{"formula": "chalcopyrite cadmium tin phosphide", "sg": "I-42d", "xc": "r2SCAN, without spin-orbit coupling, at 300 K", "electron DOS mass [mₑ]": 0.08, "hole density-of-states effective mass [mₑ]": 0.48}